Calculated properties

When the reaction Hacac → acac* + H* (by O-H scission; Hacac = acetylacetone (enol)) on bare Co(0001) (0.84 nm² cell) is calculated with optB88-vdW//r2SCAN+rVV10 (remark: r2SCAN+rVV10 missed its lab check on barriers), the surface reaction barrier starting from the adsorbed state is 0.68 eV and the TS energy relative to separated reactants is -0.32 eV.